gaseous VO(OMe)2, name: dimethoxooxovanadium by ωB97X-D3(BJ) -> shortest V–O bond length (central atom to ligand) 1.571 Å, longest V–O distance from the central atom to a ligand 1.769 Å, smallest O–V–O bond angle 119 deg, max. bond angle O-V-O 122 deg
bare Co(0001), tetrakis(dimethylamido)hafnium adsorbed on a full inhibitor layer of ethanol (bound by EtOH → C2H5O* + ½ H2; 5.4 per nm²), 1.47 nm² cell by transition-state theory on optB88-vdW//r2SCAN+rVV10 (remark: not checked against measurements; with estimated vibrations) -> log10[k_des,mol (s⁻¹)] at 150 °C 10.2, log10[k_des,mol (s⁻¹)] at 250 °C 11.9, log10[k_des,mol (s⁻¹)] at 350 °C 13.1